First-principles data

Within r²SCAN+rVV10, the reaction C5H9O2* + H* → tBuCOOH at a full inhibitor layer of pivalic acid (bound by tBuCOOH + OH* → C5H9O2* + H2O; 3.6 per nm²) on amorphous Al2O3 with 7.2 OH per nm² (1.11 nm² cell) (remark: one patch of a glass that a learned potential made; the slab has a lower form) is found to have a H-O distance at the transition state (a bond that the reaction forms) of 1.29 Å, a O-H distance at the transition state (a bond that the reaction breaks) of 1.15 Å, a O-Al distance at the transition state (a bond that the reaction breaks) of 2.38 Å, a lower bound on the transition state's imaginary frequency of 526 cm-1 and a zero-point correction to the activation barrier of -0.13 eV.
The reaction CF3COOH → O2CCF3* + H* (opening one of the surface's Si-O bonds) on amorphous SiO2 with 4.1 OH/nm² (1.45 nm² cell) was studied in r²SCAN+rVV10 (remark: one patch of a glass that a learned potential made; the slab has a lower form), where its H-O distance at the transition state (a bond that the reaction forms) equals 1.03 Å, its O-Si distance at the transition state (a bond that the reaction forms) equals 1.77 Å, its O-H distance at the transition state (a bond that the reaction breaks) equals 1.47 Å, its O-Si distance at the transition state (a bond that the reaction breaks) equals 1.97 Å and its lower bound on the transition state's imaginary frequency equals 30 cm-1.
Within r²SCAN+rVV10, the reaction C4H10O3P* + H2O → BuPO3H2 + OH* at a full inhibitor layer of butylphosphonic acid (bound by BuPO3H2 + OH* → PC4H10O3* + H2O; 3.3 per nm²) on amorphous HfO2 with 6.7 OH/nm² (1.19 nm² cell) (remark: one patch of a glass that a learned potential made; the saddle may be that of another motion) is found to have a H-O distance at the transition state (a bond that the reaction forms) of 0.98 Å, a O-Hf distance at the transition state (a bond that the reaction forms) of 1.98 Å, a O-H distance at the transition state (a bond that the reaction breaks) of 2.80 Å, a O-Hf distance at the transition state (a bond that the reaction breaks, shorter of two) of 2.42 Å, a O-Hf distance at the transition state (a bond that the reaction breaks, longer of two) of 3.73 Å and a lower bound on the transition state's imaginary frequency of 388 cm-1.
Within r²SCAN+rVV10, the reaction OH* + H2 → H* + H2O on H/O/TiN(111) with a full O layer on the next-layer N sites and an H:O ratio of 1:3, H sitting on O (0.93 nm² cell) is found to have a H-O distance at the transition state (a bond that the reaction forms) of 1.04 Å, a Ti-H distance at the transition state (a bond that the reaction forms) of 1.76 Å, a H-H distance at the transition state (a bond that the reaction breaks) of 1.14 Å, a Ti-O distance at the transition state (a bond that the reaction breaks, shortest of 3) of 2.15 Å, a Ti-O distance at the transition state (a bond that the reaction breaks, longest of 3) of 3.21 Å and a lower bound on the transition state's imaginary frequency of 412 cm-1.
The reaction BuSH → SBu* + H* (by S-H scission; BuSH = butanethiol) on amorphous Ta2O5 with 4.7 OH/nm² (1.27 nm² cell) was studied in r²SCAN+rVV10 (remark: one patch of a glass that a learned potential made; the slab has a lower form), where its H-O distance at the transition state (a bond that the reaction forms) equals 1.21 Å, its S-Ta distance at the transition state (a bond that the reaction forms) equals 2.64 Å, its S-H distance at the transition state (a bond that the reaction breaks) equals 1.65 Å and its lower bound on the transition state's imaginary frequency equals 909 cm-1.
The reaction OH* + aniline → NHPh* + H2O on Cu2O(100) with 5.6 bridging OH per nm² (a model of copper's native oxide) (1.43 nm² cell) was studied in r²SCAN+rVV10, where its H-O distance at the transition state (a bond that the reaction forms) equals 1.15 Å, its Cu-N distance at the transition state (a bond that the reaction forms) equals 1.93 Å, its N-H distance at the transition state (a bond that the reaction breaks) equals 1.35 Å, its Cu-O distance at the transition state (a bond that the reaction breaks, shorter of two) equals 2.05 Å, its Cu-O distance at the transition state (a bond that the reaction breaks, longer of two) equals 3.44 Å and its lower bound on the transition state's imaginary frequency equals 461 cm-1.
Within r²SCAN+rVV10, the reaction aniline → C6H6N* + H* (by C-H scission, with the H going to the surface's O) on Mo(110)-(2×1)-O (0.5 ML, threefold hollow sites) (1.12 nm² cell) is found to have a H-O distance at the transition state (a bond that the reaction forms) of 1.13 Å, a C-H distance at the transition state (a bond that the reaction breaks) of 1.52 Å and a lower bound on the transition state's imaginary frequency of 812 cm-1.
Within r²SCAN+rVV10, the reaction C4H9S* → C4H8 + S* + H* at a full inhibitor layer of butanethiol (bound by BuSH + OH* → C4H9S* + H2O; 5.2 per nm²) on amorphous InGaZnO4 with 6.9 OH/nm² (1.16 nm² cell) (remark: one patch of a glass that a learned potential made; other bonds change too; the slab has a lower form) is found to have a H-O distance at the transition state (a bond that the reaction forms) of 1.19 Å, a S-C distance at the transition state (a bond that the reaction breaks) of 2.38 Å, a C-H distance at the transition state (a bond that the reaction breaks) of 1.43 Å and a lower bound on the transition state's imaginary frequency of 1134 cm-1.
The reaction C6H11O* + H* → C6H12O at a full inhibitor layer of 3-hexyne (bound by hexyne + H* → C6H11*; 2.7 per nm²) on amorphous TiO2 with 4.1 OH/nm² (1.46 nm² cell) was studied in r²SCAN+rVV10 (remark: one patch of a glass that a learned potential made), where its H-O distance at the transition state (a bond that the reaction forms) equals 1.16 Å, its O-H distance at the transition state (a bond that the reaction breaks) equals 1.29 Å, its O-Ti distance at the transition state (a bond that the reaction breaks) equals 2.04 Å, its lower bound on the transition state's imaginary frequency equals 699 cm-1 and its zero-point correction to the activation barrier equals -0.12 eV.
Within r²SCAN+rVV10, the reaction butanal → C4H7O* + H* (as an enolate) on monoclinic ZrO2(-111), hydroxylated (4.5 bridging OH per nm²) (1.33 nm² cell) is found to have a H-O distance at the transition state (a bond that the reaction forms) of 1.30 Å, a O-Zr distance at the transition state (a bond that the reaction forms) of 2.19 Å, a C-H distance at the transition state (a bond that the reaction breaks) of 1.35 Å and a lower bound on the transition state's imaginary frequency of 835 cm-1.
Within r²SCAN+rVV10, the reaction OMe* + H* → MeOH (ligand's removal by adsorbed hydrogen; following MeOH → OMe* + H*) on bare Ir(111) (1.02 nm² cell) is found to have a H-O distance at the transition state (a bond that the reaction forms) of 1.46 Å, a H-Ir distance at the transition state (a bond that the reaction breaks, shortest of 3) of 1.73 Å, a H-Ir distance at the transition state (a bond that the reaction breaks, longest of 3) of 3.54 Å, a O-Ir distance at the transition state (a bond that the reaction breaks) of 2.06 Å and a lower bound on the transition state's imaginary frequency of 951 cm-1.
Within r²SCAN+rVV10, the reaction C6H11O* + H* → C6H12O at a full inhibitor layer of 3-hexyne (bound by hexyne + H* → C6H11*; 2.7 per nm²) on amorphous MoO3 with 4.1 OH per nm² (a model of molybdenum's native oxide) (1.46 nm² cell) (remark: one patch of a glass that a learned potential made; the reference surface relaxed to a lower form) is found to have a H-O distance at the transition state (a bond that the reaction forms) of 1.18 Å, a O-H distance at the transition state (a bond that the reaction breaks) of 1.28 Å, a O-Mo distance at the transition state (a bond that the reaction breaks) of 2.04 Å, a lower bound on the transition state's imaginary frequency of 1306 cm-1 and a zero-point correction to the activation barrier of -0.12 eV.
Within r²SCAN+rVV10, the reaction Si-H* + RuO4 → Si-(RuO4·H)* on β-Si3N4(0001) with a mixed termination of Si-H at 6.0 nm⁻² and NH at 6.0 nm⁻² (1.50 nm² cell) is found to have a H-O distance at the transition state (a bond that the reaction forms) of 1.56 Å, a O-Si distance at the transition state (a bond that the reaction forms) of 2.59 Å, a Si-H distance at the transition state (a bond that the reaction breaks) of 1.58 Å, a lower bound on the transition state's imaginary frequency of 330 cm-1 and a zero-point correction to the transition-state energy (relative to the separated reactants) of -0.05 eV.